Simulation summary

BaSnCu2P2 (space group P-3m1) by WC (remark: doubtful: it includes the strain energy of another functional's geometry) → formation energy -0.39 eV per atom
Cs2Li4MoO6 (space group P-3m1) by PET-OMat-S (machine-learned potential) → volume 13.6 Å³ per atom
La2Cr2CSi2 (space group I4/mmm) by BLYP → density of states within about 0.2 eV of the Fermi level 0.828 states/eV per atom
Ga3BN2P2 (space group P3m1) by r2SCAN → density of states within about 0.2 eV of the Fermi level 0.046 states/eV per atom
HfTiAu8Zn6 (space group Cmmm) by PBEsol → density of states within about 0.4 eV of the Fermi level 0.446 states/eV per atom
Rb2Al2Se3S (space group Pm) by PBEsol → lattice constant a 7.180 Å, lattice constant b 5.967 Å, lattice constant c 7.211 Å, density 3.049 g/cm³, mean distance to the nearest neighbour 2.604 Å, β of the conventional cell 119.5 °
FeCo3Si2 (space group C2/m), C2/m ordering, 47% unlike pairs by PBEsol → lattice constant a 6.621 Å, lattice constant b 3.938 Å, lattice constant c 4.857 Å, density 7.583 g/cm³, mean distance to the nearest neighbour 2.309 Å
Cu2InSn (space group Pmmn), started as Pmmn by PET-OMat-S (machine-learned potential) → bulk modulus 70 GPa
CuAl5 (space group P-3m1) by r2SCAN → calculated band gap 0.00 eV
Sc2YAlO6 (space group R-3) by r2SCAN → electron effective mass 1.82 electron masses
Pt3Mn4 (space group R3), under 15 GPa pressure by MACE-MPA-0 (machine-learned potential) (remark: not the ground state) → volume 13.2 Å³ per atom
C10H10AuN2Se8 (space group P-1) by HSE06+D3(BJ) → calculated smallest direct gap 0.223 eV